r²SCAN+rVV10 on rescaled r²SCAN geometries predicts that one F atom captured by the Ni monovacancy in Ni3Si in Pm-3m, #221 (F with 1 Si and 2 Ni neighbors) (remark: not checked against measurements) has a vacancy trapping energy of interstitial fluorine neglecting zero-point energy (positive when trapping is favorable) of 2.33 eV and an energy released when the vacancy captures an interstitial F atom (positive if exothermic, with r²SCAN zero-point correction) of 2.35 eV.
PBEsol on rescaled r²SCAN geometries gives one F atom captured by the Al monovacancy in IrAl in Pm-3m, #221 (F with 8 Ir and 6 Al neighbors) (remark: not checked against measurements; the real crystal is probably full of vacancies, unlike this ideal one) a vacancy trapping energy of interstitial fluorine neglecting zero-point energy (positive when trapping is favorable) of 2.08 eV and an energy released when the vacancy captures an interstitial F atom (positive if exothermic, with r²SCAN zero-point correction) of 2.11 eV.
RPBE on rescaled r²SCAN geometries predicts that F trapped at a vacancy in Mo in Im-3m (F next to 5 Mo) (remark: not checked against measurements) has a vacancy trapping energy of interstitial fluorine neglecting zero-point energy (positive when trapping is favorable) of 3.33 eV and an energy released when the vacancy captures an interstitial F atom (positive if exothermic, with r²SCAN zero-point correction) of 3.38 eV.
r2SCAN gives one F atom captured by the Si monovacancy in TiSi in Pnma, #62 (F coordinated by 3 Ti) (remark: not checked against measurements) a vacancy trapping energy of interstitial fluorine neglecting zero-point energy (positive when trapping is favorable) of 3.58 eV and an interstitial F–vacancy binding energy including zero-point energy (positive = attractive) of 3.60 eV.